With PET-MAD-S 1.6 (machine-learned potential), we obtain for Cd3Zn3Hg6Se4Te8 (No. 5) a modulus of rigidity (Hill average) of 15.43 GPa, a Young's modulus E in the Hill approximation of 41.42 GPa, a maximum phonon frequency at Γ (simulation cell) of 189.7 cm^-1, an alloy formation enthalpy from the Pmm2 parent compounds Hg3Zn3Se2Te4 and Hg3Cd3Se2Te4 of -1.711 meV per atom, a ν_H of 0.342 and a longitudinal wave velocity of the polycrystalline aggregate of 3.080 km/s.

Calculations on Mg3Sc3Pd2Au intermetallic (No. 189) with PET-OMat-S (machine-learned potential) yield a modulus of rigidity (Hill average) of 15.79 GPa, a Young's modulus E in the Hill approximation of 44.37 GPa, an elastic modulus C11 of 93.59 GPa, an elastic modulus C12 of 74.65 GPa, an elastic modulus C13 of 70.32 GPa and an elastic modulus C33 of 83.94 GPa.

With PET-OMat-S+D3(BJ) (machine-learned potential), we obtain for Hf2PtSe4S2 (Cm) a modulus of rigidity (Hill average) of 23.35 GPa, a Young's modulus E in the Hill approximation of 58.69 GPa, a maximum phonon frequency at Γ (simulation cell) of 312.6 cm^-1 and a ν_H of 0.257.

Calculations on scandium niobium boride (Sc2NbB6) (No. 191) with SevenNet-0 (machine-learned potential) yield a modulus of rigidity (Hill average) of 78.99 GPa, a Young's modulus E in the Hill approximation of 210.1 GPa, an elastic modulus C11 of 313.2 GPa, an elastic modulus C12 of 144.8 GPa, an elastic modulus C13 of 152.3 GPa and an elastic modulus C33 of 325.3 GPa.